Calculated properties

compound	symmetry	functional	lowest ω$_{opt}$(Γ) (< 0 if imaginary) [1/cm]
MoSi3C4	Cm	PET-OMat-S (machine-learned potential)	135.2